compound; space group; case; functional; remark; result
HfZrCl8; P2; +3% equibiaxial strain in (001); PBE+D3(BJ); doubtful; hole mass (harmonic mean over directions) 2.268 m_e
Zn2Ge2AsP3; C2; P = 6 GPa; DFT-PBE; -; hole mass (harmonic mean over directions) 0.195 m_e
MgZnO2; Pm; -; DFT-PBE; -; hole mass (harmonic mean over directions) 0.920 m_e
CdSn3O4; -; freestanding sheet; DFT-PBEsol; doubtful; hole mass (harmonic mean over directions) 3.772 m_e
GaAl7P8; Pm; uniaxial strain ∥ [010]: -2%; optB88-vdW; -; hole mass (harmonic mean over directions) 0.425 m_e
WMoS4; -; sheet, -1% biaxial strain in its plane; GLLB-SC; -; hole mass (harmonic mean over directions) 0.482 m_e
InAlN2; P3m1; +1.2% shear strain between [1-100] and [0001]; DFT-PBE; -; "hole mass (harmonic mean over directions) 0.494 m_e; energy relative to the unstrained cell 0.356 meV/atom; shear stress 0.716 GPa"
Ga2AlN3; R3; -; DFT-PBEsol; -; hole mass (harmonic mean over directions) 0.517 m_e
Ba2SbTaO6; Fm-3m; -; DFT-PBE; -; hole mass (harmonic mean over directions) 0.319 m_e
Zr3Ge3N8; C2; -0.5% equibiaxial strain in (100); DFT (LDA); -; hole mass (harmonic mean over directions) 1.011 m_e
CdZn4S5; R3m; +1.2% equibiaxial strain in (10-10); DFT-PBE; -; "hole mass (harmonic mean over directions) 0.562 m_e; energy relative to the unstrained cell 2.355 meV/atom; mean in-plane stress, positive in tension 1.406 GPa"
cadmium aluminum selenide; Fd-3m; -; DFT-PBEsol; -; hole mass (harmonic mean over directions) 0.528 m_e
TiSn3S8; R-3m; -; DFT (LDA); -; "hole mass (harmonic mean over directions) 0.776 m_e; shear modulus (Hill average) 28.72 GPa; Young's modulus (Hill average) 71.48 GPa; elastic constant C11 85.02 GPa; elastic constant C12 25.81 GPa"
NaCl-type rubidium bromide; -; +3% equibiaxial strain in (110); DFT-PBEsol; -; "hole mass (harmonic mean over directions) 1.369 m_e; energy relative to the unstrained cell 3.591 meV/atom; mean in-plane stress, positive in tension 0.680 GPa"
hexagonal lanthanum(III) oxide; P-3m1; uniaxial [0001] strain of +2%, laterally clamped; r²SCAN+D3(BJ); doubtful; hole mass (harmonic mean over directions) 2.027 m_e
ScInSi2O7; C2; -; DFT-PBE; -; hole mass (harmonic mean over directions) 2.401 m_e